Task: estimate the DFT (PBE) result for orthorhombic CrMo₃B₃ [Cmcm, orthorhombic].
Answer: E_form -0.44 eV/atom